| crystal | space group | system | functional | result |
|---|---|---|---|---|
| full-Heusler Co2MnSn | - | j: 0.5, double counting: fixed, bands: r2scan, kelvin: 600 | r2SCAN+DMFT at 600 K with J = 0.5 eV and a fixed double counting, paramagnetic | paramagnet's gap by DMFT 0.0 eV; paramagnet's largest lasting local moment along one axis by DMFT 3.04 μB; largest instantaneous local moment along one axis by DMFT 3.29 μB |
| Ti2Zn2In | P4/m, #83 | double counting: fixed, bands: pbesol, kelvin: 600 | PBEsol+DMFT at 600 K with a fixed double counting, paramagnetic | paramagnet's gap by DMFT 0.0 eV; mass enhancement by DMFT 1.34; electronic heat capacity coefficient γ by DMFT, per formula unit 8.8 mJ/(mol K²); paramagnet's largest lasting local moment along one axis by DMFT 0.37 μB; largest instantaneous local moment along one axis by DMFT 1.74 μB |
| YNb2Fe9 | R-3m | - | PBEsol+DMFT at 600 K with a fixed double counting, paramagnetic | paramagnet's gap by DMFT 0.0 eV; mass enhancement by DMFT 2.79; electronic heat capacity coefficient γ by DMFT, per formula unit 211.7 mJ/(mol K²); largest instantaneous local moment along one axis by DMFT 2.26 μB; paramagnet's largest lasting local moment along one axis by DMFT 1.55 μB |
| YCoAl2 | Cmcm, #63 | - | PBEsol+DMFT at 600 K with a fixed double counting, paramagnetic | paramagnet's gap by DMFT 0.0 eV; mass enhancement by DMFT 1.14; electronic heat capacity coefficient γ by DMFT, per formula unit 9.1 mJ/(mol K²); largest instantaneous local moment along one axis by DMFT 1.37 μB; paramagnet's largest lasting local moment along one axis by DMFT 0.10 μB |
| Nb2CoB2 | Immm, #71 | - | PBEsol+DMFT at 600 K with a fixed double counting, paramagnetic | paramagnet's gap by DMFT 0.0 eV; mass enhancement by DMFT 1.22; electronic heat capacity coefficient γ by DMFT, per formula unit 10.1 mJ/(mol K²); largest instantaneous local moment along one axis by DMFT 1.69 μB; paramagnet's largest lasting local moment along one axis by DMFT 0.19 μB |
| Sr2RuNbO6 | I4/m, #87 | u: 3.0, j: 0.62, double counting: following, bands: pbesol, kelvin: 600 | PBEsol+DMFT at 600 K with U = 3 eV and J = 0.62 eV, paramagnetic | paramagnet's gap by DMFT 0.0 eV; mass enhancement by DMFT 2.08; electronic heat capacity coefficient γ by DMFT, per formula unit 34.7 mJ/(mol K²); paramagnet's largest lasting local moment along one axis by DMFT 0.75 μB; largest instantaneous local moment along one axis by DMFT 1.43 μB |
| MnPd3Cu4 | R-3m, #166 | double counting: fixed, bands: pbesol, kelvin: 600 | PBEsol+DMFT at 600 K with a fixed double counting, paramagnetic | paramagnet's gap by DMFT 0.0 eV; paramagnet's largest lasting local moment along one axis by DMFT 4.00 μB; largest instantaneous local moment along one axis by DMFT 4.09 μB |
| La4Pd3Sn4 | R3 | - | PBEsol+DMFT at 600 K with a fixed double counting, paramagnetic | paramagnet's gap by DMFT 0.0 eV; mass enhancement by DMFT 1.01; electronic heat capacity coefficient γ by DMFT, per formula unit 21.2 mJ/(mol K²); largest instantaneous local moment along one axis by DMFT 0.72 μB; paramagnet's largest lasting local moment along one axis by DMFT 0.00 μB |
| Sc2V2C3 | C2/m, #12 | - | r2SCAN+DMFT at 600 K with a fixed double counting, paramagnetic | paramagnet's gap by DMFT 0.0 eV; mass enhancement by DMFT 1.10; instantaneous local moment by DMFT 1.706 μB; lasting local moment by DMFT 0.10 μB |
| Sc3MgCo8 | R3m, #160 | - | r2SCAN+DMFT at 600 K with a fixed double counting, paramagnetic | paramagnet's gap by DMFT 0.0 eV |
| TlCrS2 | R3m, #160 | - | PBEsol+DMFT at 600 K with a fixed double counting, paramagnetic | paramagnet's gap by DMFT 0.3 eV; largest instantaneous local moment along one axis by DMFT 3.36 μB; lasting local moment by DMFT 3.14 μB |
| HfMn2 | P63/mmc | - | PBEsol+DMFT at 600 K with a fixed double counting, paramagnetic | paramagnet's gap by DMFT 0.0 eV; mass enhancement by DMFT 2.72; electronic heat capacity coefficient γ by DMFT, per formula unit 35.2 mJ/(mol K²); largest instantaneous local moment along one axis by DMFT 2.57 μB; paramagnet's largest lasting local moment along one axis by DMFT 1.49 μB |